1. Fe₂SiO₄ olivine: r²SCAN+D4 compression modulus 144 GPa; vs experiment: bulk modulus = 132 GPa (olivine, single crystal, 300 K, isothermal, K' fixed at 4, to 14.0 GPa, natural sample with minor Mn and Mg, high-pressure X-ray diffraction)
2. InNbO₄ (space group P2/c, No. 13): vdW-DF-cx compression modulus 171 GPa; vs experiment: bulk modulus = 179 GPa (wolframite)
3. face-centered cubic Au: LDA compression modulus 195 GPa; vs experiment: bulk modulus = 173 GPa (fcc)
4. cubic Laves phase LaAl₂: vdW-DF3-opt2 compression modulus 70 GPa; vs experiment: bulk modulus = 69 GPa